{"formula": "three-N-backbonded Ga dangling bond plus NH2 near the interface between SiO2 and the polar faces of GaN", "case": "0.7 Å into the GaN from interface 1, the Ga face, (0001), of GaN against SiO2", "xc": "HSE", "remark": "one site in one model; the site was built around H, so may be tight; a lower structure may be missing; the passivant also bonds to other atoms; its depth differs with its charge; not checked against measurements", "passivation ΔE referenced to molecular N2 and H2, midgap Fermi level of GaN, negative if exothermic [eV]": -1.17, "passivation energy ΔE_pass with NH3 as precursor and 1/2 H2 as by-product (negative = exothermic), EF at midgap of GaN [eV]": -0.06}
{"formula": "a Ge dangling bond (backed by two Si and one Ge) with added NH2 near the interface of SiO2 on relaxed Si0.5Ge0.5(001)", "case": "0.9 Å into the Si0.5Ge0.5 from interface 1", "xc": "HSE", "remark": "one site in one model; the site was built around H, so may be tight; a lower structure may be missing; not checked against measurements", "passivation ΔE referenced to molecular N2 and H2, midgap Fermi level of Si0.5Ge0.5, negative if exothermic [eV]": -1.46, "passivation energy ΔE_pass with NH3 as precursor and 1/2 H2 as by-product (negative = exothermic), EF at midgap of Si0.5Ge0.5 [eV]": -0.35}